a free-standing (010) film of 6 cation layers cut from polar orthorhombic (Pca21) ZrO2, polar axis c, at +3% biaxial strain, bare | r2SCAN+rVV10 (remark: not checked against measurements; it may have no barrier to the lower form; only metastable) | average bond length of 2-fold coordinated surface O: 1.98 Å | Bader partial charge averaged over surface oxygen atoms bridging 2 cations: -1.21 e | average bond length of 4-fold coordinated surface O: 2.27 Å | Bader partial charge averaged over surface oxygen atoms bridging 4 cations: -1.38 e
clean TiN(100) slab versus an a-Si3N4 slab with mixed termination (4.3 NH2 + 4.3 NH per nm²), initial uptake of tricarbonyl(1,3-cyclohexadiene)ruthenium after the inhibitor bis(dimethylamino)dimethylsilane (100 Pa; a layer with a one-molecule gap in each cell wherever it stays), gas-phase precursor at a pressure of 10 Pa | transition-state theory on rev-vdW-DF2//r2SCAN+rVV10 (no better than guessing on published processes) (remark: this method missed its lab check on sticking probabilities; first steps on ideal surfaces, not a film's selectivity; one patch of a glass that a learned potential made; the limits are for a further step that takes 1 s or no time; the slab has a lower form; this approach missed its lab check on selectivity; uptake on TiN(100) is rough) | lower limit of lg(r_TiN(100)/r_Si3N4) at 150 °C: 9.7 | lower limit of lg(r_TiN(100)/r_Si3N4) at 250 °C: 7.6 | lower limit of lg(r_TiN(100)/r_Si3N4) at 350 °C: 6.2 | upper limit of lg(R_TiN(100)/R_Si3N4) at T = 150 °C: 14.7 | upper limit of lg(R_TiN(100)/R_Si3N4) at T = 250 °C: 11.5 | upper limit of lg(R_TiN(100)/R_Si3N4) at T = 350 °C: 9.3
W (Im-3m), freestanding 0.9 nm (110) film, 4 monolayers, 300 K, transport along [001] | RPBE on rescaled r2SCAN geometries (remark: not checked against measurements) | width-normalised Sharvin conductance GSh/W: 16.1 G₀/nm | conductance per unit cross-section in the ballistic limit: 1.38 ×10¹⁵ S/m² | ballistic conductance per unit area relative to bulk: 1.53 | σ/σ_bulk (same constant τ): 1.32
a-SiO2 with an OH site density of 4.1 sites/nm², reaction [C4H7O2]* + HfCl4 → Cl* + [C4H7O2]HfCl3 at a full inhibitor layer of butanoic acid (bound by nPrCOOH + OH* → C4H7O2* + H2O; 3.4 per nm²), less one molecule per cell,, in-plane cell area 1.45 nm², pressure of the gas 10 Pa | transition-state theory on HSE06-D3(BJ)//r2SCAN+rVV10 (remark: not checked against measurements; a higher saddle may lie on the way; an unconfirmed saddle; one patch of a glass that a learned potential made; the slab has a lower form; with estimated vibrations) | log10 of the first-order rate constant for reaction of the adsorbed species, in s⁻¹, at 250 °C: -5.3
gas-phase ion-pair dissociation e⁻ + IrClBr → IrCl⁺ + Br⁻ + e⁻ | B2GP-PLYP-D3(BJ)//ωB97X-D3(BJ) (remark: not checked against measurements) | Eth (thermochemical, 0 K): 9.28 eV
SiH3CH3 adsorbed on Si-terminated HfSi(210) (axes b < c < a) | r2SCAN+rVV10//rev-vdW-DF2 (remark: the same calculation in rev-vdW-DF2 missed its lab check) | chemisorption or physisorption energy (negative if bound): -1.35 eV | reaction energy to form it from the gases CH4, SiH4 and H2: -1.09 eV
gaseous Mo(allyl)(CO)2⁺, singlet, cation of: (allyl)dicarbonylmolybdenum | PBE0-D3(BJ)//ωB97X-D3(BJ) | ΔE_elec(triplet − singlet): 0.35 eV
Si dangling bond (backed by one Ge, one O and one Si) with added SH near the interface of HfO2/SiO2 on Si0.75Ge0.25(001) strained to Si, 0.6 Å into Si0.75Ge0.25 from interface 1 (top (001) face of Si0.75Ge0.25, in contact with SiO2) | r2SCAN (remark: one site in one model; this method missed its lab check) | sulfur-hydrogen bond length, charge state 0: 1.343 Å | harmonic S-H stretch frequency at charge 0: 2650 cm⁻¹ | S-H stretch wavenumber with anharmonic correction, charge 0: 2544 cm⁻¹ | harmonic vibrational frequency of the S-D stretch, charge 0: 1903 cm⁻¹ | anharmonic S–D stretching-mode wavenumber (q = 0): 1848 cm⁻¹